First-principles data

a-SiO$_2$ with an OH site density of 4.1 sites/nm², reaction O-H* + Ru(tmm)(CO)3 → O-Ru(CO)3(tmm·H)* (Ru(tmm)(CO)3 = tricarbonyl(trimethylenemethane)ruthenium) at a full inhibitor layer of phenylphosphonic acid (bound by PhPO3H2 + OH* → PC6H6O3* + H2O; 3.4 per nm²), less one molecule per cell,, 1.45 nm² cell | r2SCAN+rVV10 (remark: one patch of a glass that a learned potential made; the slab has a lower form) | transition-state Bader charge of the reacting O atom: -1.51 e | transition-state Bader charge of the reacting H atom: 0.37 e | transition-state Bader charge of the reacting Ru atom: 0.95 e | transition-state Bader charge of the reacting C atom: -0.29 e
amorphous HfO2 with 6.7 OH per nm², reaction O-H* + Hf(NMe2)4 → O-Hf(NMe2)3* + HNMe2 (Hf(NMe2)4 = tetrakis(dimethylamido)hafnium) at a full inhibitor layer of HCOOH (bound by HCOOH + OH* → CHO2* + H2O; 6.7 per nm²), less one molecule per cell,, 1.19 nm² cell | r2SCAN+rVV10 (remark: an unconfirmed saddle; one patch of a glass that a learned potential made; other bonds change too; the inhibitors move aside, over an unknown barrier) | transition-state Bader charge of the reacting O atom: -1.31 e | transition-state Bader charge of the reacting H atom: 0.57 e | transition-state Bader charge of the reacting Hf atom: 2.51 e | transition-state Bader charge of the reacting N atom: -1.23 e